4H-SiC, Cl replacing C complexed with vanadium replacing Si, on the quasi-cubic site of C and the quasi-cubic site of Si, net spin 1 μB at charge +3 and 2 μB at charge +2 by r²SCAN + one-dimensional multiphonon theory with HSE06 coupling (remark: other routes probably dominate; the repulsion is overstated; such values missed their lab check badly, and real capture can be far faster) -> direct nonradiative multiphonon hole capture cross section at T = 300 K, initial charge state +2 4.9e-22 cm²